First-principles data

Task: estimate the r2SCAN result for a (21-30)-oriented surface of PdNb9As7 in #174 (top layer As, then As and Nb).
Answer: electron work function 4.3 eV

Q: What does r2SCAN give for the (110) surface of CuPdRhS4 in Imma (ending in Cu over PdRhS4)?
A: The electron work function is 5.0 eV.

Q: What does r2SCAN give for a (111)-oriented surface of Ga2Ru in #70 (top layer Ga, then Ga and Ru)?
A: The electron work function is 4.6 eV.

Q: What does r2SCAN give for a (100)-oriented surface of Mn8La21C12Sb7 in #225 (top layer 2 C, then 4 La)?
A: The electron work function is 2.8 eV.

Q: What does r2SCAN give for a (111)-oriented surface of Au2RhSc in #123 (top layer Au2RhSc, then Au2RhSc)?
A: The electron work function is 4.7 eV.

Q: What does r2SCAN give for the (100) surface of ScRh3B in Pm-3m (ending in ScRh over Rh2B)?
A: The electron work function is 4.3 eV.

Q: What does r2SCAN give for a (112)-oriented surface of Al2Au2Sr in #129 (top layer AuAl, then Sr2Au2Al2)?
A: The electron work function is 3.6 eV.

Task: estimate the r2SCAN result for the (101) surface of ScAg2 in I4/mmm (ending in half a plane of Ag over Sc).
Answer: electron work function 3.8 eV

Q: What does r2SCAN give for a (10-10)-oriented surface of Rh5B4 in #194 (top layer Rh (out of Rh3B4), then 2 B (out of Rh3B4), half a layer of Rh, Rh3B2 (out of Rh3B4), Rh2B4 (out of Rh3B4) and 4 Rh)?
A: The electron work function is 5.0 eV.

Task: estimate the r2SCAN result for a (110)-oriented surface of Al8Cr4Y in #139 (top layer 2 Cr, then 2 Al).
Answer: electron work function 4.1 eV

Q: What does r2SCAN give for a (100)-oriented surface of FeAg3F8 in #1 (top layer Ag, then F)?
A: The electron work function is 7.0 eV.

Task: estimate the r2SCAN result for a (100)-oriented surface of Mo2Ti2C3 in #12 (top layer C, then TiMo).
Answer: electron work function 5.8 eV

Task: estimate the r2SCAN result for a (010)-oriented surface of RhCoCa2O6 in #2 (top layer Ca, then O).
Answer: electron work function 4.0 eV

Q: What does r2SCAN give for a (100)-oriented surface of IrAl2O6 in #136 (top layer O (out of 3 O), then 2 O (out of 3 O) and Al2Ir)?
A: The electron work function is 6.9 eV.

Task: estimate the r²SCAN+rVV10 result for a (101)-oriented surface of ZrHoSb in #139 (top layer Ho, then Zr).
Answer: electron work function 3.5 eV

Task: estimate the r2SCAN result for a (001)-oriented surface of Sn3AuCa4 in #123 (top layer half a layer of Ca, then Sn, Ca and Sn).
Answer: electron work function 1.7 eV